Simulation summary

Formula & Space group & Theory & Result \\
\hline
tetragonal magnesium nickel carbide (Mg$_2$Ni$_6$C) & #123 & r2SCAN & mean Mg Bader volume 5.0 Å³; mean Ni Bader volume 13.7 Å³; mean C Bader volume 8.1 Å³ \\
orthorhombic Pd-Cu-Au compound Pd$_6$Cu$_5$Au & #65 & r2SCAN & density of states at the Fermi level 0.55 per eV per atom \\